Calculated properties

1. Al3BN4 (P-43m): GW (G0W0 from PBE) calculated band gap 4.63 eV
2. Ge2SiP3 (Cm, no. 8), sheet, number of layers: 1: HSE06@PBE calculated band gap 2.46 eV
3. Mg3Cd2Be2ZnS8 (P2, no. 3): TPSS calculated band gap 2.82 eV
4. (1 0 0)-oriented AlB2N3 surface (Imm2, no. 44), 6.8 Å thick layer: HSEsol calculated band gap 3.52 eV